First-principles data

[r2SCAN+rVV10] (BF₃)(CF₄)₂(ClO₂F) [P1], (110)-oriented surface: specific surface energy = 0.10 J m⁻²
[r2SCAN+rVV10] Sr₂LaSi₅ [Cmcm]: volume per atom = 23.2 Å³ per atom
[r2SCAN] HfZr₅N₈ [Cm]: net spin moment = 0.00 μB/atom
[HSE06] TlSn₂Br₅ [Pna2₁]: calculated energy gap = 3.10 eV
[Boltzmann equation in r2SCAN] jadeite (NaAlSi2O6) [C2/c], temperature: 300: r²SCAN-calculated mean κph at room temperature = 9.6 W/mK, lattice contribution to the thermal conductivity along the least conducting axis at room temperature, calculated by solving the BTE with the r²SCAN functional = 8.23 W/mK, κL anisotropy (max/min) at room temperature from the r²SCAN phonon BTE = 1.50, average relative linewidth ⟨Γ/ω⟩ at room temperature from the r2SCAN phonon Boltzmann equation = 1.32 %, relative coherence contribution to the lattice thermal conductivity at room temperature (BTE, r2SCAN) = 6.27 %; vs experiment: thermal conductivity 5.611 W/(m K) (jadeite, 298 K)
[r2SCAN, from the optical spectrum] LuTiN2 [R-3m]: free-carrier plasma frequency ωp = 5.42 eV
[the bands' velocities (r2SCAN, with PBEsol's spin-orbit correction)] WMo [Cmmm]: Drude plasma energy at the r2SCAN level, with any correction for the spin-orbit interaction = 7.58 eV
[r2SCAN+U] WO₃(101) surface [I4₁md] (remark: may be polar): specific surface energy = 1.74 J m⁻²
[r2SCAN] Y₂Sc₃O₇ [C2/m]: density = 4.96 g/cm^3, energy above the convex hull of competing phases = 15 meV/atom, cohesive energy = 7.09 eV per atom, density of states at the Fermi level = 0.10 per eV per atom
[r2SCAN] Be3CoS4 [I-42m], temperature: 300 (remark: without scattering by spins): lattice thermal conductivity along the most conductive direction at room temperature (BTE, r2SCAN) = 49.14 W/mK, Tr(κL)/3 of the isotopically pure material at room temperature (BTE, r2SCAN functional) = 48.57 W/mK, r2SCAN phonon thermal conductivity in the a direction at room temperature from Boltzmann transport theory = 49.14 W/mK, phonon thermal conductivity along b at room temperature from r²SCAN Boltzmann transport calculations = 49.14 W/mK, phonon thermal conductivity along the c axis at room temperature from r2SCAN Boltzmann transport calculations = 44.61 W/mK
[r2SCAN+U] NiPdO2 [Pmmm]: modulus of rigidity (G) = 46 GPa, E-modulus = 128 GPa
[r2SCAN] V13O16 [I-43m]: energy above the convex hull of competing phases = 6 meV/atom, density of states at the Fermi level = 0.27 per eV per atom